DFT results

| formula | system | theory | remark | result |
|---|---|---|---|---|
| chlorine-covered germanium (110) surface | reaction SiH4(g) + Cl* → SiH3* + HCl(g) (exchange with a surface group; the two bonds swap partners) at a surface Ge atom, slab model with a 1.36 nm² lateral cell | RPBE//r²SCAN+rVV10 | not checked against measurements; includes the strain of a crowded layer | activation barrier relative to the adsorbed state 3.19 eV; ETS relative to separated reactants 3.24 eV; overall reaction barrier, maximum energy rise from any state to a subsequent state, including product desorption 3.24 eV |
| otherwise clean pseudomorphic Si₀.₅Ge₀.₅(001)-2×1 on Si (−2.0% in-plane strain) | reaction PH* → P* + H* (decomposition of an adsorbed fragment; the group's H moves to a surface Si atom that is two bonds from its site) bridging the two atoms of one dimer (Si and Si), slab model with a 2.36 nm² lateral cell | rev-vdW-DF2//r²SCAN+rVV10 | r2SCAN+rVV10 missed its lab check on barriers; one random arrangement of the alloy | Ea 0.78 eV; reverse activation energy 0.69 eV |
| low-cristobalite SiO₂(101) carrying 4.9 single (Q³) SiOH groups per 100 Å² | reaction O-Ta(NMe2)4* + H2O + H2O → O-Ta(NMe2)3(OH)* + HNMe2 + H2O (co-reactant's ligand exchange; following O-H* + Ta(NMe2)5 → O-Ta(NMe2)4* + HNMe2; the grafted Ta is bonded to one O of the surface), simulation box cross-sectional area: 1.63 nm2 | HSE06-D3(BJ)//r²SCAN+rVV10 with a ωB97M-V cluster correction | r2SCAN+rVV10 missed its lab check on barriers; a barrierless path may exist | energy barrier relative to the adsorbed reactants 0.35 eV; TS energy relative to isolated reactants -0.82 eV; E(TS) − E(adsorbed products) 0.90 eV; effective barrier with desorption included (largest climb from any state to a later one along the reaction path) 1.26 eV |
| HfF₄(100) facet | ligand transfer F* + BCl3 → Cl* + BFCl2, which hands Cl to a top Hf atom (originally bonded to 6 F; already with 1 Cl in place of as many F), periodic surface cell, 1.52 nm² in area | HSE06-D3(BJ)//r²SCAN+rVV10 | r2SCAN+rVV10 missed its lab check on barriers; no saddle was found | activation barrier relative to the adsorbed state 0.48 eV |